compound; symmetry; method; zero-point shift of the gap at a fixed lattice, with r2SCAN's phonons [meV]; shift of the gap at 300 K at a fixed lattice, with r2SCAN's phonons [meV]
Ba3PO2N2H; C2/c; r2SCAN's harmonic phonons; -401; -567
Ruddlesden-Popper strontium orthotitanate; -; r2SCAN's harmonic phonons; -437; -451